When SrTa2O6 in P-31m (+2.4% biaxial strain in the (10-10) plane) is calculated with MACE-MPA-0+D3(BJ) (machine-learned potential), the strain energy is 8.487 meV/atom and the half-trace of the in-plane stress tensor (compression negative) is 3.763 GPa.